Zr3Mo3C4Si2 [P-3m1] by PBEsol (remark: doubtful: it includes the strain energy of another functional's geometry) -> formation energy -0.53 eV per atom
GaCl3, sheet by WC (remark: doubtful: it includes the strain energy of another functional's geometry) -> formation energy -1.14 eV per atom
MnP-type iron monoarsenide [Pnma, No. 62] by PBEsol (remark: doubtful: it includes the strain energy of another functional's geometry) -> formation energy -0.29 eV per atom [experiment: formation enthalpy = -43.51 kJ/mol (westerveldite, 298.15 K)]
Hg5S2SeTe2 [I4mm] by PBEsol (remark: doubtful: it includes the strain energy of another functional's geometry) -> formation energy -0.01 eV per atom
Ba3CaTa2O9 [P63/mmc] by r2SCAN -> formation energy -3.34 eV per atom
IrPtNi6Si8 [Pm, No. 6] by PBE (remark: doubtful: it includes the strain energy of another functional's geometry) -> formation energy -0.53 eV per atom
CdZn2Te3 [C2221, No. 20] by r2SCAN -> formation energy -0.56 eV per atom
ThGa [Pnma] by PET-OMat-S (machine-learned potential) -> formation energy -0.53 eV per atom
ordered Hg0.5Zn0.5SnO2 [P4/nmm, No. 129] by r²SCAN+D3(BJ) -> formation energy -1.02 eV per atom
Co5AgNi4 [P3m1, No. 156] by PBEsol -> formation energy 0.12 eV per atom
ordered Hg0.4Zn0.6O [R3m, No. 160] by PBE -> formation energy -0.88 eV per atom
Zr4Nb2C3N3 [P-3m1, No. 164] by PBEsol -> formation energy -1.32 eV per atom